Simulation summary

HSE06 gives Ca incorporated on the Mg sublattice in MgWRh6 (P4/mmm, tetragonal) (substitution level 1/4) a density of states within about 0.4 eV of the Fermi energy of 0.537 states/eV per atom.
HISS gives NbS (P3m1, trigonal) a density of states within about 0.4 eV of the Fermi energy of 0.512 states/eV per atom.
r²SCAN predicts that a neutral Ga-site vacancy in CaIrGaAl (R3m, rhombohedral) (periodic cell with 52 atoms) has a density of states within about 0.4 eV of the Fermi energy of 0.399 states/eV per atom.
r²SCAN gives Mg7AlPt4 (C2/m, monoclinic) (closely spaced impurity pair) a density of states within about 0.4 eV of the Fermi energy of 0.310 states/eV per atom.
LDA gives a neutral N-site vacancy (site 1 of 3) in Ti8N4O (P-4m2, tetragonal) (periodic cell with 26 atoms) a density of states within about 0.4 eV of the Fermi energy of 0.659 states/eV per atom.
PBEsol gives a neutral V-on-Ge antisite in V6Ge2P (P31m) (27-atom cell) a density of states within about 0.4 eV of the Fermi energy of 0.793 states/eV per atom.
r2SCAN+SOC gives BaMg6Zn4 (P-6m2, hexagonal) (remark: doubtful) a density of states within about 0.4 eV of the Fermi energy of 0.369 states/eV per atom.
PBEsol gives TiPtS4 (I41md) a density of states within about 0.4 eV of the Fermi energy of 0.515 states/eV per atom.
PBEsol predicts that InGeGaTe3 (Fmm2, orthorhombic) has a density of states within about 0.4 eV of the Fermi energy of 0.376 states/eV per atom.
LDA predicts that BaAg2InSe4 (I-42m, tetragonal) (remark: doubtful: the average over energy may be far from the value at the Fermi level itself, and can even change the other way) has a density of states within about 0.4 eV of the Fermi energy of 0.289 states/eV per atom.
r²SCAN gives a neutral Ru antisite on the Ir site (next to 12 Ir) in RuIr7 (Fm-3m, cubic) (periodic cell with 32 atoms) a density of states within about 0.4 eV of the Fermi energy of 0.917 states/eV per atom.
vdW-DF-C09 predicts that Ti7Co6 (R-3m) has a density of states within about 0.4 eV of the Fermi energy of 1.119 states/eV per atom.
LDA gives Ti incorporated on the Zr sublattice (site 2 of 3) in Zr2S3 (P-31c, trigonal) (substitution level 1/16) a density of states within about 0.4 eV of the Fermi energy of 0.493 states/eV per atom.
HSE06 gives a neutral S antisite on the Mn site in BaLaMn2S5 (P4/mmm, tetragonal) (periodic cell with 36 atoms) (remark: not the ground state) a density of states within about 0.4 eV of the Fermi energy of 0.166 states/eV per atom, a spin polarization near the Fermi level of 82.21 %, a net μ_spin per cell of 27 μB and a maximum site-projected spin moment of 4.185 μB.
LDA predicts that Sn incorporated on the Ga sublattice (site 4 of 6) in Ga3AlN3As (Pm, monoclinic) (substitution level 1/12) has a density of states within about 0.4 eV of the Fermi energy of 0.055 states/eV per atom.
PBEsol predicts that a neutral Hf antisite on the Ta site (site 2 of 5) in HfTa7C8 (P2/m, monoclinic) (periodic cell with 32 atoms) has a density of states within about 0.4 eV of the Fermi energy of 0.293 states/eV per atom.
GAM predicts that a neutral Te-site vacancy in Y2PTe (R-3m, rhombohedral) (periodic cell with 28 atoms) has a density of states within about 0.4 eV of the Fermi energy of 0.397 states/eV per atom.
SOGGA11 gives Pd incorporated on the Co sublattice in CoAlSi (P21/m, monoclinic) (substitution level 1/12) a density of states within about 0.4 eV of the Fermi energy of 0.464 states/eV per atom.
LDA predicts that V (Im-3m, cubic) has a density of states within about 0.4 eV of the Fermi energy of 1.635 states/eV per atom.
PBEsol gives Fe6ZnInN2 (Fm-3m) a density of states within about 0.4 eV of the Fermi energy of 0.979 states/eV per atom, a spin polarization near the Fermi level of -18.02 % and a maximum site-projected spin moment of 1.589 μB.
GAM predicts that La4BiAs2Te (P-1, triclinic) has a density of states within about 0.4 eV of the Fermi energy of 0.917 states/eV per atom.
r2SCAN+D3(BJ)-ATM predicts that a neutral Ru interstitial in Sr3Zr2RuO9 (P4/mmm) (30-atom cell) has a density of states within about 0.4 eV of the Fermi energy of 0.219 states/eV per atom, a spin polarization near the Fermi level of -86.54 %, a net μ_spin per cell of 4.081 μB and a maximum site-projected spin moment of 1.079 μB.
PBEsol predicts that a neutral Ti-on-Pd antisite in TiPdZnAl (F-43m) (32-atom cell) has a density of states within about 0.4 eV of the Fermi energy of 0.527 states/eV per atom.
r²SCAN predicts that Sr3CaPd4P4 (Pmm2) has a density of states within about 0.4 eV of the Fermi energy of 0.445 states/eV per atom, a VRH shear modulus G of 36.05 GPa, a Hill-averaged Young's modulus of 94.33 GPa, an isotropic Poisson ratio (VRH) of 0.308, a longitudinal acoustic velocity (polycrystalline average) of 4.872 km/s and a polycrystalline transverse sound velocity of 2.565 km/s.
HSE06 predicts that Ge substituting for C (site 4 of 6) in Zr2Ta2AlC3 (P3m1) (1 in 24) has a density of states within about 0.4 eV of the Fermi energy of 0.270 states/eV per atom.
r²SCAN gives In incorporated on the Al sublattice in Mg2RhAl4Ge2 (C2/m, monoclinic) (substitution level 1/16) a density of states within about 0.4 eV of the Fermi energy of 0.198 states/eV per atom.
HSE03 predicts that Au3Sb2 (P21/c, monoclinic) has a density of states within about 0.4 eV of the Fermi energy of 0.338 states/eV per atom.
rMS-RPBEl gives a neutral interstitial B atom in LiBa3Ta2O9 (P-3m1, trigonal) (periodic cell with 30 atoms) a density of states within about 0.4 eV of the Fermi energy of 0.125 states/eV per atom.
r2SCAN+SOC gives Ti2W2AlC3 (P-6m2) a density of states within about 0.4 eV of the Fermi energy of 0.495 states/eV per atom.
PBEsol predicts that Nb incorporated on the Sc sublattice in CaScTiPt2 (I-4m2, tetragonal) (substitution level 1/5) has a density of states within about 0.4 eV of the Fermi energy of 0.723 states/eV per atom.
PBEsol gives Sc substituting for Ti (site 2 of 2) in Ti8GaC4 (C2/m) (1 in 16) (remark: doubtful: it relaxed to a cell whose proportions differ from the given one's by over 8%) a density of states within about 0.4 eV of the Fermi energy of 0.616 states/eV per atom.
AM05 gives Ru4Ir5Co3 (P3m1) a density of states within about 0.4 eV of the Fermi energy of 1.094 states/eV per atom, a spin polarization near the Fermi level of -1.67 % and a maximum site-projected spin moment of 1.394 μB.